1. Sr2N2F (C2/c): r2SCAN average DOS within approximately ±0.2 eV of the Fermi level 0.311 states/eV per atom
2. MnFeHfSi2 (I-4m2, #119): HSE06 average DOS within approximately ±0.2 eV of the Fermi level 0.251 states/eV per atom, spin polarisation near the Fermi level 22.08 %, highest spin magnetic moment among all atomic sites 3.157 Bohr magnetons
3. iron pernitride (FeN2) (Pnnm, #58), (010) face, d_slab = 11.4 Å: LDA average DOS within approximately ±0.2 eV of the Fermi level 0.682 states/eV per atom
4. CoNi3Cu2 (P3m1, #156): r²SCAN+rVV10 average DOS within approximately ±0.2 eV of the Fermi level 0.852 states/eV per atom, spin polarisation near the Fermi level -64.82 %, highest spin magnetic moment among all atomic sites 1.972 Bohr magnetons